At the PBE level, a neutral vacancy on the N sublattice (next to 1 Al) in In2GaAlN4 in Pm (supercell size: 32 atoms) (remark: doubtful: the result may have an error that comes from the set-up or the analysis) shows a mean radial displacement of the defect's first coordination shell (positive outward) of 0.216 angstrom.

According to r2SCAN+D3(BJ), a C-on-N substitution (site 2 of 3) in Al5GaN6 in P31m (16.7% C substitution) has a net spin magnetization integrated over the cell of 1 μ_B and a largest local spin magnetic moment μ_spin of 0.194 μ_B.